First-principles data

We ran HSE06 on r²SCAN geometries on interstitial Cu in amorphous TeO2 (q = +1, cell-to-cell mean) (remark: not checked against measurements; a learned potential made the glass) and found that its migration energy barrier to a distance of 10 Å, referenced to the lowest site is 0.95 eV.
We ran r2SCAN on a Ga atom (bonded to 5 O; to 4 O without the defect; 3.92 Å from the defect) at an O vacancy holding one H (charge -1; as H on metal; the missing O was bonded to 1 In, 1 Ga and 1 Zn; nearest metals Zn at 1.5 Å, Ga at 1.6 Å, In at 2.4 Å, Ga at 3.1 Å and Zn at 3.3 Å) in amorphous mixed oxide of indium, gallium and zinc in the atomic proportions 1:3:2 (remark: not checked against measurements; a learned potential made the glass; the structure isn't a minimum in HSE06; metals trap two of the electrons, and in HSE06 such forms are almost never as stable as charge +1; without the cell's charged background, about 0.2 eV higher per unit of positive charge; with the core hole its sign may differ) and found that its Ga 1s binding energy shift in the initial-state approximation, relative to the Ga mean in the pristine film is -0.31 eV and its initial-state Ga 1s core-level binding energy shift relative to the same atom in the defect-free structure is -0.25 eV.
When a top Ti atom (originally bonded to 5 O) carrying 2 acac (the surface has 2 H on its O atoms) on bare anatase TiO2(101) (1.55 nm² cell) is calculated with r²SCAN+rVV10 (remark: a state may be metastable), the Bader charge on Ti is 2.35 e, the total Bader charge on the ligands is -1.18 e, the displacement of the Ti atom toward the vacuum is 1.59 Å, the smallest bond length linking the titanium atom to the surface is 1.78 Å and the CN of Ti to the surface (remaining bonds, excluding ligands) is 3.
We ran PBE0-D3(BJ)//ωB97X-D3(BJ) on the gas-phase dissociative ionization e⁻ + AlMe(AsH3) → AlMe + AsH3⁺ + 2 e⁻ (remark: not checked against measurements) and found that its thermochemical onset at 0 K is 9.84 eV.